rhombohedral Co12TaTi3 (R-3m, #166) ((0001) in-plane biaxial strain of +2.4%) was studied in DFT-LDA, where its lattice constant a equals 5.077 Å, its lattice constant c equals 23.95 Å, its density equals 9.617 g/cm³, its mean distance to the nearest neighbour equals 2.466 Å, its shortest distance from Ti to its first shell of neighbours equals 2.454 Å and its longest distance from Ti to its first shell of neighbours equals 2.538 Å.